Computed values

Experimentally, BaO6Se2Zn (phase not stated) has an optical gap of 3.8 eV (monoclinic). HSE06 gives BaO6Se2Zn [P21/c, No. 14] a computed band gap of 5.1 eV.

r2SCAN+D4 predicts that the (20-1) surface of Y6C2N [C2/m] has a work function Φ of 3.8 eV.